According to ωB97M-V//r2SCAN+rVV10, the reaction O-H* + Hf(NMe2)4 → O-Hf(NMe2)3* + HNMe2 (Hf(NMe2)4 = tetrakis(dimethylamido)hafnium) at a full inhibitor layer of 1,2-ethanedithiol (bound by ethanedithiol + OH* → C2H5S2* + H2O; 3.3 per nm²), less one molecule per cell, on amorphous HfO<sub>2</sub> surface with an OH density of 6.7 nm⁻² (surface cell area 1.19 nm²) (remark: not checked against measurements; one patch of a glass that a learned potential made) has a reaction energy from the separated reactants to the adsorbed products of -2.03 eV and a net reaction energy with reactants and products at infinite separation of -1.71 eV.

According to ωB97M-V//r2SCAN+rVV10, the reaction Ru(chd)(CO)2* + H2 → RuH(CO)2(chd·H)* (and then RuC8H10O2 leaves to the gas) on β-Si3N4(0001) with 6.0 OH and 6.0 NH per nm², carrying the product of Ru(chd)(CO)3 → Ru(chd)(CO)2* + CO (1.50 nm² cell) (remark: not checked against measurements; the reference surface relaxed to a lower form; the slab has a lower form) has a reaction energy from the separated reactants to the adsorbed products of -0.77 eV, a net reaction energy with reactants and products at infinite separation of 0.13 eV and a ΔE<sub>des</sub> (gaseous product) of 0.90 eV.

According to r2SCAN+rVV10, the reaction O-H* + MoCl5 → O-MoCl4* + HCl at a full inhibitor layer of (dimethylamino)dimethyl(3,3,3-trifluoropropyl)silane (bound by SiMe2(C2H4CF3)(NMe2) + H* → SiC5H10F3* + C2H7N; 2.1 per nm²) on amorphous SiO<sub>2</sub> surface with an OH density of 4.1 nm⁻² (surface cell area 1.45 nm²) (remark: not checked against measurements; one patch of a glass that a learned potential made; the slab has a lower form) has a reaction energy from the separated reactants to the adsorbed products of 0.48 eV and a net reaction energy with reactants and products at infinite separation of 0.35 eV.

At the r2SCAN+rVV10 level, the reaction [C5H4N]* + HfCp2Me2 → Me* + [C5H4N]Hf(C5H5)2Me* (HfCp2Me2 = bis(cyclopentadienyl)dimethylhafnium) at a full inhibitor layer of pyridine (bound by pyridine → C5H4N* + ½ H2; 4.7 per nm²), less one molecule per cell, on bare Cu(111) (1.48 nm² cell) (remark: not checked against measurements) shows a reaction energy from the separated reactants to the adsorbed products of 1.04 eV.

According to r2SCAN+rVV10, the reaction Ru(tmm)(CO)3 → Ru(tmm)(CO)2* + CO* (Ru(tmm)(CO)3 = tricarbonyl(trimethylenemethane)ruthenium) at a full inhibitor layer of phenylphosphonic acid (bound by PhPO3H2 → PC6H6O3* + ½ H2; 1.9 per nm²) on bare Ru(0001) surface (surface cell area 1.57 nm²) (remark: not checked against measurements; the inhibitors move aside, over an unknown barrier) has a reaction energy from the separated reactants to the adsorbed products of -0.87 eV.

According to rev-vdW-DF2//r2SCAN+rVV10, the reaction ZnEt2 → ZnEt* + Et* (ZnEt2 = diethylzinc) on amorphous Al<sub>2</sub>O<sub>3</sub> surface with an OH density of 7.2 nm⁻² (surface cell area 1.11 nm²) (remark: not checked against measurements; one patch of a glass that a learned potential made; other bonds change too; the slab has a lower form) has a reaction energy from the separated reactants to the adsorbed products of 0.03 eV.

At the optB88-vdW//r2SCAN+rVV10 level, the reaction SiH2I2 → SiH2I* + I* at a full inhibitor layer of aniline (bound by aniline → C6H6N* + ½ H2; 2.7 per nm²), less one molecule per cell, on bare W(110) surface (surface cell area 1.48 nm²) (remark: not checked against measurements; its electronic state is in doubt) shows a reaction energy from the separated reactants to the adsorbed products of -4.00 eV.

At the rev-vdW-DF2//r2SCAN+rVV10 level, the reaction [C6H6N]* + SiH3(NSi2H6) → NSi2H6* + [C6H6N]SiH3 at a full inhibitor layer of aniline (bound by aniline → C6H6N* + ½ H2; 4.5 per nm²) on TiN (100), bare (surface cell area 1.78 nm²) (remark: not checked against measurements; other bonds change too) shows a reaction energy from the separated reactants to the adsorbed products of 2.20 eV and a net reaction energy with reactants and products at infinite separation of 0.86 eV.

According to optB88-vdW//r2SCAN+rVV10, the reaction Ru(EtCp)2 → C14H17Ru* + H* (by C-H scission; Ru(EtCp)2 = bis(ethylcyclopentadienyl)ruthenium) at a full inhibitor layer of aniline (bound by aniline + OH* → C6H6N* + H2O; 2.7 per nm²) on a-MoO<sub>3</sub> surface (4.1 OH nm⁻²) representing the native oxide of molybdenum (surface cell area 1.46 nm²) (remark: not checked against measurements; one patch of a glass that a learned potential made) has a reaction energy from the separated reactants to the adsorbed products of -0.71 eV.